First-principles data

Calculations on Pd2In (space group Pnma) (r²SCAN geometry, b < a < c setting) with r²SCAN + Boltzmann transport with a constant mean free path (remark: not checked against measurements) yield a transverse orbital magnetoresistance Δρ/ρ (averaged over three axes, with field times mean free path at 100 T nm) of 2.9 %, a transverse orbital magnetoresistance Δρ/ρ (averaged over three axes, with field times mean free path at 1000 T nm) of 54 %, a longitudinal orbital magnetoresistance Δρ/ρ (averaged over three axes, with field times mean free path at 100 T nm) of 2.2 % and a longitudinal orbital magnetoresistance Δρ/ρ (averaged over three axes, with field times mean free path at 1000 T nm) of 36 %. With r²SCAN, we obtain for one hydrogen atom at an oxygen vacancy site in a-InGaZnO4 (cooling rate of 270 K/ps) (charge state -1, H bonded to Ga (1.76 Å) and In (2.02 Å), closest O 2.46 Å away from H) (remark: a learned potential made the glass; this method's wavenumbers just missed their lab check) a highest harmonic wavenumber of H of 1381 cm-1 and a Bader charge of H of -0.50 e. Calculations on an O atom (in C5H8O2; bonded to C, and to Si of the surface; accepting an H bond from O) of reacted acetylacetone (enol) (turned into C6H11O2 (with CH3 from the slab, on Si)) on low-cristobalite SiO2 (101) facet carrying trimethylsilyloxy groups at 2.4/nm² and OH at 2.4/nm² (areal coverage of 0.61 per square nanometer) with r²SCAN ΔSCF on r²SCAN+rVV10 geometries (remark: its lab check passed, but had no case like this; one of several forms of this termination; other products may be lower) yield a core-level O 1s binding energy (from the vacuum level of the adsorbate-free surface, calibrated to one measured line) of 536.60 eV, a core-level O 1s binding-energy shift (relative to the substrate's own line) of -0.66 eV, an initial-state part of the O 1s shift (relative to the substrate's own line) of -0.28 eV and a final-state (screening) part of the O 1s shift (relative to the substrate's own line) of -0.38 eV. Calculations on vacancy-mediated migration of Cu in ruthenium aluminide (RuAl) (space group Pm-3m) (replacing aluminum, with an aluminum-site vacancy as its partner) with r²SCAN (remark: this method missed its lab check; a structure wasn't relaxed in its final electronic state; an upper bound; the vacancy wasn't relaxed in its final electronic state) yield an activation energy of diffusion at a fixed vacancy concentration of 3.24 eV. Calculations on an O atom (bonded to 2 In and 1 Ga; 2.84 Å from the defect) at interstitial H (charge -1; as H on metal; nearest metals In at 1.9 Å, In at 2.0 Å, Ga at 2.8 Å, Ga at 3.2 Å and In at 3.4 Å) in a-In-Ga-O (cation ratio In:Ga = 3:1) with LAK on r²SCAN geometries (remark: such values missed their lab check; a learned potential made the glass; usually not the lowest form at this charge) yield a quadrupole coupling C_Q of ¹⁷O of 4.53 MHz. With PBEsol, we obtain for substitutional Ga on the Al site in alpha-alumina (space group R-3c) (q = -2, Ga displaced from the lattice site after relaxation) a distance from Ga to O (the 3 nearest O among the neighbors of Ga and of its starting site) of 2.09 Å, a stretching force constant between Ga and O (the 3 nearest O among the neighbors of Ga and of its starting site) of 4.3 eV/Å², a distance from Ga to O (the 4th to 6th nearest O among the neighbors of Ga and of its starting site) of 2.50 Å and a stretching force constant between Ga and O (the 4th to 6th nearest O among the neighbors of Ga and of its starting site) of 0.8 eV/Å². With scalar-relativistic LDA, we obtain for the Ge–Hg pair (neutral atoms, isolated) (lowest-energy state found, with respect to the isolated atoms) (remark: not checked against measurements) an interaction energy (0.8 Å apart) of 541.5 eV, an interaction energy (0.9 Å apart) of 335.9 eV, an interaction energy (1 Å apart) of 210.9 eV, an interaction energy (1.1 Å apart) of 131.8 eV, an interaction energy (1.2 Å apart) of 82.59 eV and an interaction energy (1.3 Å apart) of 52.01 eV. With r²SCAN+rVV10, we obtain for wurtzite ZnO with Be on 25% of the cation sites (stress-free, one quasi-random Zn36Be12O48 cell) (remark: not checked against measurements) a longitudinal sound speed along c at open circuit of 7.01 km/s. Calculations on Cu migration by the vacancy mechanism in Ta (space group Im-3m) (on Ta's site, paired with a vacancy of Ta) with PBEsol on r²SCAN geometries (remark: not checked against measurements) yield a migration barrier (in all three dimensions) of 1.04 eV, a top of the highest hop in which the guest moves (above the lowest guest-vacancy pair) of 1.04 eV and a solute-vacancy binding energy (positive if they attract) of 0.39 eV. With CCSD(T)//ωB97X-D3(BJ), we obtain for the gas-phase ion-pair formation e⁻ + PhOMe → OPh⁻ + CH3⁺ + e⁻ (parent molecule: anisole) (remark: not checked against measurements) a thermochemical threshold energy at 0 K of 10.29 eV. With detailed balance with unit sticking on optB88-vdW//rev-vdW-DF2, we obtain for SiI4 on the Si-terminated PtSi(011) surface (axes b < a < c) (remark: the same calculation in rev-vdW-DF2 missed its lab check on binding energies; a pose with a barely broken bond is lower; some starts fell apart, so it may be short-lived) a log10 of the desorption rate constant in s⁻¹ (200 °C) of 8.7, a log10 of the desorption rate constant in s⁻¹ (300 °C) of 10.0 and a log10 of the desorption rate constant in s⁻¹ (400 °C) of 11.0. With r²SCAN+rVV10//rev-vdW-DF2, we obtain for SiH2Cl* dissociation to SiHCl* + H* over the hexagonal MoSi2(10-11) surface with Si termination (remark: the same calculation in rev-vdW-DF2 missed its lab check; a pose with a barely broken bond is lower; no saddle, as the path falls straight to the products; the top lies below the separated reactants or products) an energy of the proposed path's top above the adsorbed reactant of -0.10 eV.